[r2SCAN+rVV10] SnSb3S3Br5 (P1): energy of formation = -0.57 eV/atom
[r²SCAN] NbMo3B5 (Cmcm), interstitial H: binding energy of one added H atom = -1.28 eV, volume that one added H atom takes up = 2.8 Å³, change of the cell's net moment with one H atom added = 0.00 μB